| Formula | Space group | System | Functional | Remark | Result |
|---|---|---|---|---|---|
| monoclinic OsTlOCl₄ | C2/m | sheet, 1-layer slab | DFT-r2SCAN | doubtful | work function 6.64 eV |
| (110) tetragonal HgZnO₂ surface | I-42d | film 3.5 angstroms in thickness | DFT-HSE06 | - | electron affinity 3.89 eV |
| orthorhombic TiTaW₂Co₁₂ | Amm2 | Hf replacing W (Hf_W) (site 1 of 2), site fraction 1/4 | DFT-PBEsol | - | substitution energy -0.49 eV |
| ScTiIr | Pnma | (010) surface, 8.6 Å film | HSE12s | - | density of states within about 0.2 eV of the Fermi level 0.757 states/eV per atom |
| rhombohedral Ir₃Zn₂ | R-3m | - | PET-OMAD-S (machine-learned potential) | - | formation energy -0.10 eV per atom |
| orthorhombic BaTeS₃ | Pnma | - | mBEEF | doubtful: it includes the strain energy of another functional's geometry | formation energy -1.03 eV per atom |
| GeSiC | I-4m2 | (100) surface, 10.0 Å film | OFR2 | - | calculated band gap 0.00 eV |
| (11-20) rhombohedral Ru₂Ni₂Cu₃ surface | R3m | film 6.4 angstroms in thickness | DFT-PBEsol | - | mean distance to the nearest neighbour 2.426 Å; distance between the film's outermost nuclei 4.956 Å; shortest distance between two atoms 2.389 Å |
| rhombohedral SnZrBr₆ | R-3 | Se replacing Br (Se_Br), site fraction 1/24 | r2SCAN+D3(BJ) | - | net spin moment of the cell 1 μB; largest spin moment on one atom 0.277 μB |
| (001) monoclinic V₂W₅ surface | C2/m | film 20.6 angstroms in thickness | r2SCAN+SOC | - | work function 3.95 eV |
| monoclinic Al₂Se₅ | C2/m | sheet, 1-layer slab | r2SCAN+D3(BJ) | - | calculated smallest direct gap 1.921 eV |
| SrRu2P2 | I4/mmm | neutral Ru-on-P antisite, 25-atom cell, from the pure elements | DFT-r2SCAN | - | formation energy 4.36 eV |
| YZn2Ga2 | P4/nmm | neutral Ga-on-Zn antisite (4-fold site), 30-atom cell | DFT-PBEsol | - | density of states within about 0.4 eV of the Fermi level 0.243 states/eV per atom |
| (11-20) trigonal BaSbAs surface | P3m1 | film 7.2 angstroms in thickness | DFT-HSE06 | - | density of states within about 0.2 eV of the Fermi level 0.339 states/eV per atom |
| tetragonal TiAgZn₆ | P4/mmm | Mg replacing Ti (Mg_Ti), site fraction 1/4 | DFT-r2SCAN | - | substitution energy 1.00 eV |
| cubic VNi₃Se₄ | P-43m | Pt replacing Ni (Pt_Ni), site fraction 1/12 | BEEF-vdW | doubtful: it includes the strain energy of another functional's geometry | substitution energy 0.35 eV |
| trigonal Cd₆SeTe₅ | P3m1 | neutral Se antisite on the Te site (Se_Te) (site 1 of 5), supercell size: 36 atoms | DFT-HSE06 | - | calculated widest gap near the Fermi level 1.233 eV; calculated gap between filled and empty levels 1.233 eV |
| tetragonal Sn₃Sb₂As | I4/mmm | neutral vacancy on the Sb sublattice (V_Sb), supercell size: 30 atoms | DFT-HSE06 | - | density of states within about 0.4 eV of the Fermi level 0.398 states/eV per atom |
| tetragonal In₂AsBi | I-42d | - | DFT-PBEsol | - | calculated band gap 0.00 eV |
| SrAu2Cu | R-3m | (11-20) surface, 11.1 Å film | MS-PBEl | - | density of states within about 0.2 eV of the Fermi level 0.304 states/eV per atom |
| Ti5Si3 | P63/mcm | Na substituting for Si, 1 in 12 | DFT-HSE06 | - | substitution energy 6.21 eV |
| hexagonal MoPt₃Ni₃ | P6₃/m | - | DFT-r2SCAN | - | formation energy -0.10 eV per atom |
| monoclinic YScO₄ | Cm | - | r2SCAN+rVV10 | - | formation energy -3.23 eV per atom |
| monoclinic Ba₄AsSe₂Cl | P2/m | - | r2SCAN+D3(BJ) | - | calculated widest gap near the Fermi level 0.771 eV; calculated gap between filled and empty levels 0.771 eV |